- trigonal Ba<sub>2</sub>SrZr<sub>2</sub>HfO<sub>9</sub> in P-3m1: PBEsol electron effective mass 0.48 m_e
- SiH4 in C2/c: LDA electron effective mass 0.60 m_e
- Pb5Te2I6 in C2/m: SCAN electron effective mass 0.47 m_e
- MgCdHgSe3 in C2221: PBEsol electron effective mass 0.06 m_e
- trigonal BaLaO<sub>6</sub>I in P312, lattice fixed to that of BaLuO<sub>6</sub>I: PBEsol electron effective mass 0.64 m_e
- hexagonal KSnAs in P6<sub>3</sub>mc: LDA electron effective mass 0.10 m_e
- orthorhombic CO<sub>2</sub> in Pbcn: r²SCAN+D3(BJ) electron effective mass 0.71 m_e
- orthorhombic GeH<sub>3</sub>Cl in Cmc2<sub>1</sub>, external pressure of 1 GPa: HSE06+D3 electron effective mass 0.53 m_e
- rhombohedral ordered PbBeS<sub>1.5</sub>Se<sub>0.5</sub> in R3m: r²SCAN electron effective mass 0.53 m_e
- triclinic C<sub>10</sub>H<sub>3</sub>Br<sub>2</sub>Cl<sub>2</sub>IN<sub>2</sub> in P1, external pressure of 2 GPa: HSE06+D3 electron effective mass 2.87 m_e
- monoclinic CoTeCl in P2<sub>1</sub>/m: rev-vdW-DF2 (remark: doubtful) electron effective mass 0.56 m_e
- trigonal Cu<sub>3</sub>NO<sub>4</sub> in P-3m1: r²SCAN+D3(BJ) (remark: doubtful: the gap is so narrow that the bands may be inverted) electron effective mass 0.67 m_e
- Ba2Sr4N3H3 in C2/m, +1.5% biaxial strain in the (010) plane: HSE06 electron effective mass 0.60 m_e
- rhombohedral SrAl<sub>2</sub>ZrO<sub>6</sub> in R32: r²SCAN electron effective mass 1.42 m_e
- rhombohedral MgZn<sub>6</sub>Se<sub>5</sub>Te<sub>2</sub> in R3m: r²SCAN electron effective mass 0.13 m_e
- monoclinic Ga<sub>3</sub>B<sub>2</sub>As<sub>4</sub>Sb in Cm: r²SCAN (remark: doubtful) electron effective mass 0.30 m_e
- Sr3HfSnO7 in I4mm: PBEsol electron effective mass 0.43 m_e
- monoclinic Li<sub>2</sub>MnBr<sub>5</sub> in Cm: PBEsol electron effective mass 0.80 m_e
- AgSc3As2Te2 in P-4m2: r²SCAN (remark: doubtful) electron effective mass 1.09 m_e
- trigonal ordered NaTaSe<sub>1.5</sub>S<sub>0.5</sub> in P3m1: PBEsol electron effective mass 0.46 m_e
- orthorhombic SnSSe in I2<sub>1</sub>2<sub>1</sub>2<sub>1</sub>: r²SCAN electron effective mass 0.31 m_e
- rhombohedral Cu<sub>3</sub>VS<sub>3</sub>Te in R3m: OFR2 electron effective mass 1.68 m_e
- rhombohedral ordered LiTa<sub>0.5</sub>Nb<sub>0.5</sub>O<sub>3</sub> in R3: r²SCAN (remark: doubtful) electron effective mass 1.33 m_e
- orthorhombic Cd<sub>3</sub>STe<sub>2</sub> in Imm2, -3% (001) biaxial strain, out-of-plane dimension fixed: r²SCAN+rVV10 electron effective mass 0.11 m_e
- tetragonal Cs<sub>2</sub>SnCl<sub>2</sub>At<sub>2</sub> in I4/mmm: HSE12 electron effective mass 0.30 m_e
- monoclinic CuNbO<sub>3</sub> in C2/m, uniaxially strained by +1.5% along [001]: PBEsol (remark: doubtful) electron effective mass 2.06 m_e
- rhombohedral Lu<sub>2</sub>Se<sub>3</sub> in R-3, lattice fixed to that of Sc<sub>2</sub>Se<sub>3</sub>: PBEsol electron effective mass 0.41 m_e
- triclinic C<sub>11</sub>H<sub>8</sub>BrN<sub>3</sub>O in P-1: LDA (remark: doubtful) electron effective mass 3.17 m_e
- Sc2Se2Te in Immm, +1% biaxial strain in the (001) plane: SCAN+rVV10 (remark: doubtful) electron effective mass 0.56 m_e
- triclinic C<sub>6</sub>H<sub>8</sub>B<sub>2</sub>O<sub>4</sub> in P-1, +2.4% (010) biaxial strain, out-of-plane dimension fixed: LDA electron effective mass 1.76 m_e
- BaYLiS3 in P21/m: TASK electron effective mass 0.49 m_e
- InAl3PSb3 in Pmm2: r²SCAN electron effective mass 0.15 m_e